Computed values

formula & symmetry & system & method & remark & axial hyperfine parameter b of ⁹¹Zr (defined by A∥ = a + 2b) [MHz] \\
\hline
monoclinic ZrO2 & P21/c & C on O's site next to Si on Zr's site, charge -1, spin 1/2, on the O site with 4 Zr at a mean 2.21 Å, about C1 symmetry, nucleus: Zr with 6 O at 2.04 to 2.30 Å and 1 C at 2.38 Å, 2.38 Å from the atom with the most spin & HSE06 & this charge is never the stable one; the isotropic part lacks core polarization & -11.0 \\
HfZrO$_4$ & Pc & oxygen monovacancy paired with hafnium-site strontium (V$_\text{O}$–Sr$_\text{Hf}$), polar orthorhombic phase, Hf and Zr in alternate (001) planes, charge +1, spin 1/2, on the O site with 2 Hf and 1 Zr at a mean 2.11 Å, about C1 symmetry, nucleus: Zr with 7 O at 2.07 to 2.26 Å, 2.07 Å from the atom with the most spin & r2SCAN on HSE06 geometries & this charge is never the stable one; the isotropic part lacks core polarization; in a test radical the isotropic part was over 25% off the all-electron value & -0.75 \\